Calculated properties

Crystal & Symmetry & System & Theory & Remark & Result \\
\hline
Ga3ScO6 & Cm & biaxially strained by +1% in the (001) plane & r2SCAN & doubtful & hole effective mass (harmonic mean over directions) 1.336 m_0 \\
SnSr2S4 & Ama2 & under uniaxial strain of +2% in the [100] direction, other dimensions fixed & PBEsol & - & hole effective mass (harmonic mean over directions) 1.258 m_0; energy relative to the unstrained structure 1.558 meV/atom; σ_uniaxial (tensile > 0) 1.015 GPa \\
HfGeSi2O8 & Imm2 & biaxially strained by -1% in the (001) plane & AM05 & - & hole effective mass (harmonic mean over directions) 1.511 m_0 \\
Mg2SrF6 & P-3m1 & - & PBEsol & - & hole effective mass (harmonic mean over directions) 3.086 m_0 \\